DFT-r2SCAN run on orthorhombic ZrSnO4 in Cmmm finished: calculated density = 6.06 g cm⁻³, energy above the lowest-energy combination of other phases = 41 meV per atom, cohesive energy = 6.15 eV/atom
optB86b-vdW run on NbMoTe4 in P-6m2 finished: calculated density = 7.51 g cm⁻³, energy above the lowest-energy combination of other phases = 27 meV per atom, total density of states (TDOS) at E_F = 0.56 per eV per atom
r2SCAN+rVV10 run on α-vanadium pentoxide finished: calculated density = 3.50 g cm⁻³, energy above the lowest-energy combination of other phases = 13 meV per atom, cohesive energy = 5.92 eV/atom [measured: density = 3.357 g/cm³ (rhombic, 291 K), cohesive energy = 5.56 eV per atom]
r2SCAN+rVV10 run on Cd2Ge2Sb3P in C2 finished: calculated density = 5.56 g cm⁻³, energy above the lowest-energy combination of other phases = 62 meV per atom, cohesive energy = 2.85 eV/atom
DFT-r2SCAN run on Ca2Au6Si3 in P-62m finished: calculated density = 10.32 g cm⁻³, energy above the lowest-energy combination of other phases = -9 meV per atom, cohesive energy = 4.02 eV/atom, total density of states (TDOS) at E_F = 0.44 per eV per atom
DFT-r2SCAN run on monoclinic GaAl2Te3 in C2/m finished: calculated density = 4.28 g cm⁻³, energy above the lowest-energy combination of other phases = -2 meV per atom, cohesive energy = 3.28 eV/atom
DFT-r2SCAN run on BaAu10Pb in Pmmm finished: calculated density = 14.82 g cm⁻³, energy above the lowest-energy combination of other phases = 13 meV per atom, cohesive energy = 3.51 eV/atom, total density of states (TDOS) at E_F = 0.33 per eV per atom
rev-vdW-DF2 run on monoclinic BiTeSe4 in P2/m finished: calculated density = 6.55 g cm⁻³, energy above the lowest-energy combination of other phases = 88 meV per atom, total density of states (TDOS) at E_F = 0.49 per eV per atom
DFT-r2SCAN run on FeRh in R-3m finished: calculated density = 10.08 g cm⁻³, energy above the lowest-energy combination of other phases = 154 meV per atom, cohesive energy = 5.13 eV/atom, total density of states (TDOS) at E_F = 0.80 per eV per atom
DFT-r2SCAN run on Y2TeSe2 in Immm finished: calculated density = 4.77 g cm⁻³, energy above the lowest-energy combination of other phases = 9 meV per atom, cohesive energy = 5.14 eV/atom
DFT-r2SCAN run on Be2GeSiN4 in I-4 finished: calculated density = 4.15 g cm⁻³, energy above the lowest-energy combination of other phases = 7 meV per atom, cohesive energy = 5.49 eV/atom
DFT-r2SCAN run on trigonal Mg2Rh3Al in P-3m1 finished: calculated density = 7.56 g cm⁻³, energy above the lowest-energy combination of other phases = 1 meV per atom, cohesive energy = 4.64 eV/atom, total density of states (TDOS) at E_F = 0.36 per eV per atom
revTPSS run on LaFeB in P4/nmm finished: calculated density = 6.35 g cm⁻³, total density of states (TDOS) at E_F = 1.04 per eV per atom
rev-vdW-DF2 run on rhombohedral LiSr2Ge in R3m finished: calculated density = 3.07 g cm⁻³, energy above the lowest-energy combination of other phases = 73 meV per atom, total density of states (TDOS) at E_F = 0.71 per eV per atom
r2SCAN+U run on orthorhombic Ho3WO7 in C222_1 finished: calculated density = 9.28 g cm⁻³, energy above the lowest-energy combination of other phases = 21 meV per atom
DFT-r2SCAN run on Cu4SnGe in Cmcm finished: calculated density = 8.57 g cm⁻³, energy above the lowest-energy combination of other phases = 34 meV per atom, cohesive energy = 3.75 eV/atom, total density of states (TDOS) at E_F = 0.33 per eV per atom
DFT-r2SCAN run on cubic Rb2AgScCl6 in Fm-3m finished: calculated density = 3.20 g cm⁻³, energy above the lowest-energy combination of other phases = -4 meV per atom, cohesive energy = 3.66 eV/atom
DFT-r2SCAN run on hexagonal ordered Hf0.125Zr0.875 in P-6m2 finished: calculated density = 7.25 g cm⁻³, energy above the lowest-energy combination of other phases = 24 meV per atom, cohesive energy = 5.76 eV/atom, total density of states (TDOS) at E_F = 0.74 per eV per atom
r2SCAN+rVV10 run on trigonal RbScMo2O8 in P-3m1 finished: calculated density = 3.48 g cm⁻³, energy above the lowest-energy combination of other phases = -18 meV per atom, cohesive energy = 5.91 eV/atom
DFT-r2SCAN run on hexagonal Lu2CoAl3 in P6_3/mmc finished: calculated density = 7.65 g cm⁻³, energy above the lowest-energy combination of other phases = -10 meV per atom, cohesive energy = 4.53 eV/atom, total density of states (TDOS) at E_F = 0.42 per eV per atom
DFT-r2SCAN run on spinel ZnCr2S4 in Fd-3m finished: calculated density = 3.95 g cm⁻³, energy above the lowest-energy combination of other phases = -46 meV per atom, cohesive energy = 3.97 eV/atom [measured: density = 4.045 g/cm³ (kalininite, spinel, natural mineral with minor Cu, V and Sb, calculated from X-ray cell)]
DFT-r2SCAN run on cubic GaZr3N4 in Pm-3m finished: calculated density = 7.00 g cm⁻³, energy above the lowest-energy combination of other phases = 236 meV per atom, cohesive energy = 6.28 eV/atom, total density of states (TDOS) at E_F = 0.27 per eV per atom
DFT-r2SCAN run on cubic Ba2IrSiO6 in Fm-3m finished: calculated density = 8.26 g cm⁻³, energy above the lowest-energy combination of other phases = 310 meV per atom, cohesive energy = 5.55 eV/atom, total density of states (TDOS) at E_F = 0.33 per eV per atom
r2SCAN+rVV10 run on tetragonal NiSi3P4 in I-42m finished: calculated density = 3.22 g cm⁻³, energy above the lowest-energy combination of other phases = -18 meV per atom, cohesive energy = 4.50 eV/atom